First-principles data

When a Ga4Mn5V(110) slab (#123) (d_slab = 6.0 Å) is calculated with DFT (LDA) (remark: doubtful), the average DOS within approximately ±0.2 eV of the Fermi level is 0.848 states/eV per atom, the DOS spin polarization near E_F is -27.45 % and the highest spin moment of any atom is 3.145 Bohr magnetons.
When CaScPt2Ga2 (P-3m1) is calculated with optB88-vdW, the average DOS within approximately ±0.2 eV of the Fermi level is 0.568 states/eV per atom.
We ran DFT-PBEsol on ZnAgHf (#189) and found that its average DOS within approximately ±0.2 eV of the Fermi level is 0.465 states/eV per atom, its Voigt–Reuss–Hill shear modulus is 48.95 GPa, its Young's modulus E in the Hill approximation is 129.7 GPa, its elastic stiffness constant C11 is 206.9 GPa, its elastic stiffness constant C12 is 85.43 GPa and its elastic stiffness constant C13 is 98.54 GPa.
We ran rev-vdW-DF2 on CuPd2Ta (#139) and found that its average DOS within approximately ±0.2 eV of the Fermi level is 0.522 states/eV per atom and its Fermi velocity averaged over the Fermi surface is 2.672 10⁵ m/s.
When the (10-11) surface of Ba2N (R-3m) (10.1 Å film) is calculated with DFT (LDA), the average DOS within approximately ±0.2 eV of the Fermi level is 0.549 states/eV per atom.
When RhV (#65) is calculated with DFT-r2SCAN, the average DOS within approximately ±0.2 eV of the Fermi level is 0.584 states/eV per atom and the Fermi velocity averaged over the Fermi surface is 3.161 10⁵ m/s.
When a W3V(110) slab (#225) (d_slab = 6.6 Å) is calculated with DFT-r2SCAN (remark: doubtful), the average DOS within approximately ±0.2 eV of the Fermi level is 0.941 states/eV per atom.
When a Bi2GaZr3Hf3(10-10) slab (#189) (d_slab = 6.6 Å) is calculated with DFT-HSE06, the average DOS within approximately ±0.2 eV of the Fermi level is 0.673 states/eV per atom.